Computed values

r2SCANh run on RbPrO₂ (rubidium praseodymium oxide) (space group R3̄m) (remark: without LO-TO splitting) finished: highest Γ-point phonon frequency = 445 cm⁻¹
DFT (r2SCAN) run on HgLi₂GeO₄ (space group I4̄2m) (remark: without LO-TO splitting) finished: highest Γ-point phonon frequency = 732 cm⁻¹